| compound | space group | system | method | remark | result |
|---|---|---|---|---|---|
| P21/c monoclinic phase of Hf0.5Zr0.5O2 with Ga dopants on 3.12% of cation sites and P co-dopants on 3.12% | - | stress-free, one quasi-random Hf15Zr15GaPO64 cell | HSE06 on r2SCAN+rVV10 geometries | not checked against measurements | calculated band gap (counting any defect levels) 5.38 eV |
| rhombohedral LaAlO3 | R-3c | F on O's site next to interstitial H, charge 0, atom: F with 1 Al at 1.85 Å, 1 O at 2.34 Å and 3 La at 2.35 to 3.13 Å, part of the defect | r2SCAN | - | Bader charge of F (ground state) -0.88 e |
| bare TiN(100) | - | Cl atom (bonded to Hf, and to Ti of the surface; one of 2 alike) of intact adsorbed HfCp2Cl2, coverage 0.86 per nm² | PBEsol ΔSCF on r2SCAN+rVV10 geometries | not checked against measurements | core-level Cl 2p3/2 binding-energy shift (relative to Cl bonded to Hf in gaseous HfCp2Cl2, after adding the adsorbate-free surface's work function) -1.90 eV |
| rearranged form of bare C54-TiSi2(001), after adsorbing 15.3 S per nm² | - | removal of one surface atom as Ti(g), 1.57 nm² cell | r2SCAN+rVV10 | not checked against measurements; a rebuilt layer, which a real surface needn't reach; an upper bound | removal energy (at the easiest site found, with any ligands taken from the surface) 7.35 eV |
| baddeleyite-type HfO2 | - | In_Hf–In_Hf pair, charge -1, spin 1/2, about C1 symmetry, nucleus: Hf with 7 O at 2.01 to 2.26 Å, 3.65 Å from the atom with the most spin | r2SCAN on HSE06 geometries | this charge is never the stable one; the isotropic part lacks core polarization | isotropic ¹⁷⁷Hf hyperfine coupling a -2.28 MHz; axial ¹⁷⁷Hf hyperfine coupling b (A∥ = a + 2b) 0.03 MHz |
| Zn2SnO4 (P4122) with Sb on 6.25% of the Zn sites (1.5×10²¹ cm⁻³) | - | periodic array of neutral dopants, site beside 4 O, at the undoped r2SCAN lattice, site symmetry 2, no spin-orbit coupling | HSE06 on r2SCAN geometries | this method missed its lab check | rise of the absorption edge (undoped host with as many electrons in rigid bands) 1.384 eV; optical effective mass (undoped host with as many electrons in rigid bands) 0.454 m_e; unscreened plasma energy (undoped host with as many electrons in rigid bands) 2.17 eV |
| CoCl2* dissociation to CoCl* and Cl* on the Co/Si-terminated CoSi(100) surface at a preadsorbed CH3 coverage of 6.8 nm⁻² | - | 1.17 nm² cell | rev-vdW-DF2 | this method missed its lab check on clean surfaces' barriers; the layer rearranges into a higher form than its reference, and a lower one may exist; the barrier may be too high, as the path starts above the reactants' lowest state | activation barrier from the adsorbed reactant 0.76 eV; reverse activation barrier from the separately adsorbed products 0.97 eV |
| a-SiOC with 9% C and no H, with a single Co interstitial | - | charge 0, mean over cells' lowest sites | r2SCAN | not checked against measurements; the glass is a bond-switching model | solution energy (against bulk Co) 2.26 eV; solution energy (against a free Co atom) -2.36 eV |
| rutile TiO2 supercell (16 formula units) with 1 Mg and 2 Sb substituting for Ti atoms | - | lowest arrangement found, stress-free, space group P1, the ideal rutile cell's axes a ≤ b | PBEsol | the same calculation in PBEsol on the r2SCAN+rVV10 structure missed its lab check; the rutile cell can't hold a distortion that may lower it | optical permittivity along a 6.34; optical permittivity along b 6.31; optical permittivity along c 7.63 |
| monoclinic ZrO2(-111), initially bare, with O replaced by 2 Cl at 0.8 per nm² | - | recoil ejection of Cl from the surface, kick along the outward normal to the Cl atom, which has 2 Cl-Zr bonds to the surface and lies 0.16 Å below the highest atom, 1.33 nm² cell at 0 K, one trajectory after a recoil of 6.208 eV | r2SCAN molecular dynamics | - | magnetic moment within the Cl's atomic spheres (at 85.04 fs) 0.00 μB |
| OH-terminated α-cristobalite SiO2(101) bearing 4.9 single Si–OH groups per square nanometer | - | O atom (in C4H12NO3Si; bonded to H and O; accepting an H bond from O, donating an H bond to O) of the adsorbed product of the step O-SiH2(NHtBu)* + O3 → O-SiH(NHtBu)(OOOH)* (earlier: SiH2(NHtBu)2 binds at O-H and loses NHtBu as tBuNH2), coverage 0.61 per nm² | PBEsol ΔSCF on r2SCAN+rVV10 geometries | its lab check passed, but had no case like this; the product may have lower forms; less sure, as electrons probably drifted into a level that the hole pulls down | core-level O 1s binding energy (from the vacuum level of the adsorbate-free surface, calibrated to one measured line) 539.43 eV; core-level O 1s binding-energy shift (relative to the substrate's own line) 1.48 eV |
| free-standing (101) slab of tetragonal (P42/nmc) Hf0.5Zr0.5O2 with 6 cation layers | - | indexed on a 3.6 × 3.6 × 5.2 Å cell, Hf and Zr in alternate planes, bare, doped with 1 La for Hf and 1 F for O per 45 Å² cell, dopants in the outermost cation layer | PBEsol on r2SCAN+rVV10 geometries | the same calculation in r2SCAN+rVV10 missed its lab check; the doped film is only metastable; the doped film is only metastable with the dopants in the middle | segregation energy from the film's middle (negative if favorable) -2.003 eV per La |